Task: estimate the revPBE result for a 2D form of VZrP2Cl2 (at the lattice parameters of ZrVAs2Cl2).
Answer: density of states within about 0.2 eV of the Fermi level 0.555 states/eV per atom, spin polarisation near the Fermi level 84.03 % and largest spin moment on one atom 0.865 μB

Q: What does AM05 give for Mo3C2 (space group #194)?
A: The density of states within about 0.2 eV of the Fermi level is 0.599 states/eV per atom.

Q: What does DFT-PBE give for Sn3SiGe4 (space group #156) (+1.5% (0001) biaxial strain)?
A: The density of states within about 0.2 eV of the Fermi level is 0.082 states/eV per atom, the energy relative to the unstrained cell is 4.299 meV/atom and the mean in-plane stress, positive in tension is 1.681 GPa.

Q: What does DFT-PBEsol give for B2 GaCo ([111] axis strained by +1.6%, remaining dimensions unchanged)?
A: The density of states within about 0.2 eV of the Fermi level is 0.628 states/eV per atom, the mean Fermi velocity is 2.543 10⁵ m/s, the energy relative to the unstrained cell is 3.483 meV/atom and the uniaxial stress, positive in tension is 5.310 GPa.

Task: estimate the DFT-PBE result for PtCrAs (space group #189) (at the lattice parameters of CrNiAs).
Answer: density of states within about 0.2 eV of the Fermi level 0.432 states/eV per atom, spin polarisation near the Fermi level 55.03 % and largest spin moment on one atom 2.720 μB

Task: estimate the revTPSS result for RuTiBa2O6 (space group #12) (at the lattice parameters of Ba2PbRuO6).
Answer: density of states within about 0.2 eV of the Fermi level 0.203 states/eV per atom, spin polarisation near the Fermi level -75.84 % and largest spin moment on one atom 1.420 μB

Task: estimate the DFT-PBE result for rock-salt HfN (+2.4% (001) biaxial strain).
Answer: density of states within about 0.2 eV of the Fermi level 0.307 states/eV per atom and mean Fermi velocity 10.60 10⁵ m/s

Q: What does r2SCAN+rVV10 give for CTe3O (space group #8)?
A: The density of states within about 0.2 eV of the Fermi level is 0.287 states/eV per atom.

Task: estimate the r2SCAN+rVV10 result for Ti3Hf3C4 (space group #156).
Answer: density of states within about 0.2 eV of the Fermi level 0.368 states/eV per atom

Task: estimate the DFT-PBE result for MoReS3Se (space group #156) (at 6 GPa).
Answer: density of states within about 0.2 eV of the Fermi level 0.519 states/eV per atom

Q: What does DFT-PBE give for antiperovskite Ni2Fe2N (space group #123) (-2.4% (001) biaxial strain)?
A: The density of states within about 0.2 eV of the Fermi level is 0.850 states/eV per atom, the spin polarisation near the Fermi level is -62.77 %, the largest spin moment on one atom is 2.756 μB, the energy relative to the unstrained cell is 16.85 meV/atom and the mean in-plane stress, positive in tension is -11.22 GPa.

Q: What does GFN1-xTB (tight binding) give for Ge2SiC (space group #156) (+3% (0001) biaxial strain)?
A: The density of states within about 0.2 eV of the Fermi level is 0.135 states/eV per atom, the energy relative to the unstrained cell is 16.28 meV/atom and the mean in-plane stress, positive in tension is 4.562 GPa.